First-principles data

transition-state theory on optB88-vdW//r2SCAN+rVV10 gives the reaction [C2H3O2]* + HfCp(NMe2)3 → NMe2* + [C2H3O2]Hf(C5H5)(NMe2)2* (HfCp(NMe2)3 = (cyclopentadienyl)tris(dimethylamido)hafnium) at a full inhibitor layer of acetic acid (bound by AcOH → C2H3O2* + ½ H2; 7.6 per nm²) on clean Ru(0001) surface (supercell area 1.57 nm², p_gas = 10 Pa) (remark: not checked against measurements; from a constrained structure, not a true saddle; with estimated vibrations) a log10 of the surface reaction rate constant relative to the adsorbed state, k in s⁻¹, T = 250 °C of -48.9. PBEsol gives the band of the O-H stretch of hydrogen-bonded OH bonded to Ga and In (one mode per cell) on InGaZnO4 (amorphous, surface OH: 6.9 nm⁻²) (1.2 nm² surface cell) (remark: not checked against measurements; one small patch, and a learned potential made the glass; rough, from few k-points) an infrared band strength per cell, summed over the two in-plane axes of 2200 km/mol. LC-ωPBE-D3(BJ)/SMD//B3LYP-D4 predicts that the aqueous cleavage of the Si-Si bond of SiF-Si at a corner of a ten-atom cage cut from silicon and capped with H, as on a (111) face (a cluster model of silicon) by HF (plus 3 explicit H2O, etchant conc. 1 M, proceeding associatively) (remark: this method missed its lab check) has a ΔG of the reactant complex vs. separated reactants (25 °C) of 27.3 kJ/mol, a ΔG(separated reactants → TS1) for Si-F formation with 2 H transfers at 25 °C of 61.0 kJ/mol, a ΔG of the first intermediate (adduct) vs. separated reactants at 25 °C of 57.5 kJ/mol, a relative Gibbs energy ΔG of INT2 (bond cleaved, incoming group bound to the central atom, 25 °C, separated reactants as zero) of 110.7 kJ/mol, a Gibbs energy ΔG of transition state 3 (hydrogen transfer step) with respect to infinitely separated reactants at 25 °C of 124.0 kJ/mol and a product-complex free energy at 25 °C, referenced to the free reactants of -32.4 kJ/mol. PBEsol on rescaled r2SCAN geometries predicts that a free-standing 1.55 nm thick (111) film of NiSi2 in Fm-3m (15 atomic layers, both faces Si-terminated and cut 0.78 Å above the next Ni layer, 300 K, current along [10-1]) (remark: not checked against measurements) has a conductance per unit width in the ballistic limit of 9.87 G₀/nm, a ballistic Landauer conductance per cross-sectional area G/A of 0.491 ×10¹⁵ S/m², a conductance per unit cross section relative to bulk in the ballistic limit of 0.841 and a conductivity ratio σ/σ_bulk assuming equal, constant relaxation times of 0.735.